Within DFT (PBE), SnGeO4 (No. 65) (biaxially strained by -2% in the (001) plane) is found to have a calculated band-gap energy of 0.8 eV.
hafnium diselenide (HfSe2) (No. 164) (constrained to the HfS2 lattice) was studied in PBE+D3(BJ), where its lowest zone-center optical phonon frequency (negative if imaginary) equals 116.0 cm-1.
Within DFT (PBE), wurtzite gallium nitride (No. 186) is found to have a heat of formation of -0.4 eV/atom. When it is measured, the formation enthalpy is -160 kJ/mol.
Within DFT (PBEsol), TaNb3C3 (No. 160) (biaxially strained by +1.5% in the (0001) plane) is found to have an average DOS within approximately ±0.2 eV of the Fermi level of 0.389 states/eV per atom.